{"compound": "amorphous InGaZnO4 with a low mass density of 5.53 g cm⁻³", "system": "O atom (bonded to 1 In and 2 Ga; 2.81 Å from the defect) at interstitial H (charge -1; as H on metal; nearest metals Ga at 1.5 Å, Ga at 2.5 Å, Zn at 2.8 Å, Ga at 3.3 Å and Ga at 3.4 Å)", "method": "LAK on r²SCAN geometries", "remark": "such values missed their lab check; a learned potential made the glass; usually not the lowest form at this charge; includes a lasting rearrangement of the glass", "oxygen-17 quadrupolar coupling C_Q [MHz]": 4.70}